Q: What does DFT (PBEsol) give for the Ga_Cd defect in KNaCdSnS4 (space group I-4) (on 1 of 4 sublattice sites)?
A: The ΔE_sub is 0.82 eV.

Q: What does r²SCAN+rVV10 give for P substituting for As (5-fold site) in HfZrTiPdNi3As4 (space group P1) (1 in 12)?
A: The ΔE_sub is -0.47 eV.

Q: What does DFT (LDA) give for the Sn_Zn defect in LaAgZn2 (space group Fm-3m) (on 1 of 16 sublattice sites) (remark: doubtful: it includes the strain energy of another functional's geometry)?
A: The ΔE_sub is -0.21 eV.

Task: estimate the r²SCAN+rVV10 result for the Ga_Zn defect (site 2 of 3) in CsCdZn3As3 (space group Pmm2) (on 1 of 12 sublattice sites) (remark: doubtful).
Answer: ΔE_sub 0.39 eV